DFT results

GaMgTi (space group P6$_3$/mmc); GGA-PBEsol; formation energy -0.2 eV/atom
BaGaPtSn$_2$ (space group I4mm); GGA-PBEsol; formation energy -0.7 eV/atom